The (100) facet of BaMg₂Sn₂ [P4/nmm] (thickness t = 7.3 Å) was studied in r2SCAN+rVV10, where its density of states within about 0.2 eV of the Fermi level equals 0.362 states/eV per atom.
Zr₂WMo₃ [R3̄m] was studied in PBEsol+DMFT, where its largest lasting moment of a d shell in the paramagnet equals 0.000 μB, its largest instantaneous moment of a d shell equals 1.768 μB and its mass enhancement of the quasiparticles equals 1.051.
Within GGA-PBEsol, substitutional zinc in hcp Fe [P6₃/mmc] (1/36 substitution) (remark: doubtful) is found to have a lattice constant a of 2.436 Å, a lattice constant c of 3.880 Å and a mean distance from the doped site to its 12 nearest neighbours of 2.466 Å.
The (112̄0) facet of CsCaSbCl₆ [P312] (thickness t = 3.5 Å) was studied in HSE12, where its theoretical smallest direct gap equals 3.642 eV.
Cs₂SeS₂ [Cmc2₁] was studied in r²SCAN, where its theoretical band gap equals 1.4 eV.
Within HSE06, MgPbSn₄Se₆ [P2/m] is found to have a theoretical gap between filled and empty levels of 0.023 eV.
Within r²SCAN, the neutral arsenic vacancy (site 3 of 3) in Ca₂NbNi₃As₄ [P4̄m2] (cell size N_atoms = 30) is found to have a mean outward shift of the defect site's first shell of neighbours of -0.159 Å and a largest shift of a host atom of 0.411 Å.
Within r²SCAN, the (10-11) surface of AlB2-type ZrB2 [P6/mmm] (6.5 Å film) is found to have a mean distance to the nearest neighbour of 2.001 Å, a distance between the film's outermost nuclei of 4.756 Å and a shortest distance between two atoms of 1.760 Å.
Within GAM, Li substituting for Ti (12-fold site) in Ti5Se4 [I4/m] (4% Li) is found to have a density of states within about 0.4 eV of the Fermi level of 0.727 states/eV per atom.
Within rev-vdW-DF2, YTa3N6 [P21/m] (remark: doubtful: it includes the strain energy of another functional's geometry) is found to have a formation energy of -1.5 eV per atom.
The (100) facet of Ta₃NbV [C2/m] (thickness t = 19.8 Å) was studied in r2SCAN+SOC (remark: doubtful: it includes the strain energy of another functional's geometry), where its surface energy equals 2.8 J/m².
Within r²SCAN, Nb₈N [P4₂/mnm] is found to have a density of states within about 0.4 eV of the Fermi level of 0.858 states/eV per atom.